{"compound": "Rh3AsP", "space_group": "I212121, #24", "system": "biaxially strained by +2.4% in the (100) plane, cell otherwise fixed", "method": "r2SCAN", "mean distance to the nearest neighbour [Å]": 2.393, "shortest distance from P to its first shell of neighbours [Å]": 2.344, "longest distance from P to its first shell of neighbours [Å]": 2.557}
{"compound": "KTlPb2Cl6", "space_group": "R3, #146", "method": "LDA", "hole mass (harmonic mean over directions) [m_e]": 0.532}
{"compound": "In7Sn2", "space_group": "P-31m, #162", "method": "OFR2", "volume [Å³ per atom]": 25.8}
{"compound": "HfTa2Nb3C6", "space_group": "P4mm, #99", "method": "PET-MAD-S 1.6 (machine-learned potential)", "shear modulus (Hill average) [GPa]": 154.3, "Young's modulus (Hill average) [GPa]": 383.6, "elastic constant C11 [GPa]": 452.6, "elastic constant C12 [GPa]": 220.6, "elastic constant C13 [GPa]": 78.56, "elastic constant C33 [GPa]": 581.8}
{"compound": "Zr2Ni2GeSi", "space_group": "P4mm", "method": "r2SCAN", "resistivity from phonons at 300 K (in the basal plane) [μΩ cm]": 27.13, "resistivity from phonons at 300 K (along c) [μΩ cm]": 53.58, "electron-phonon coupling constant λ": 0.231, "electrons' mean free path at 300 K [nm]": 6.980}
{"compound": "Ba2SrCaS4", "space_group": "P2/m, #10", "method": "MACE-MPA-0 (machine-learned potential)", "volume [Å³ per atom]": 29.6}
{"compound": "BaPt3Cu2", "space_group": "P6/mmm, #191", "method": "LAK", "energy of formation [eV per atom]": -0.61}
{"compound": "VPt5", "space_group": "Cmmm, #65", "method": "HSE06", "density of states within about 0.2 eV of the Fermi level [states/eV per atom]": 0.565, "spin polarisation near the Fermi level [%]": 23.31, "largest spin moment on one atom [μB]": 1.900}